r2SCAN+rVV10 predicts that the band of the bend of OH bonded to Si (mixed with the Si-O stretch of OH bonded to Si; the higher in wavenumber of 2 such; one mode per cell) at the reacting site after the step O-SiMe3* + ZrCl4 → O-ZrCl3* + SiMe3Cl (earlier: SiMe3(NMe2) binds at O-H and loses NMe2 as HNMe2) on SiO2(101) (α-cristobalite, 4.9 single silanols/nm²) (simulation cell of 1.6 nm²) (remark: not checked against measurements; the product may have lower forms) has an infrared intensity per cell for polarization perpendicular to the surface of 45 km/mol.